Computed values

Calculations on the (310) surface plane of HfN4Zr4 (I4/m, tetragonal) with r²SCAN yield a workfunction of 2.66 eV.
With r²SCAN, we obtain for the (111) surface of W5B2S (I4/mcm) a workfunction of 4.35 eV.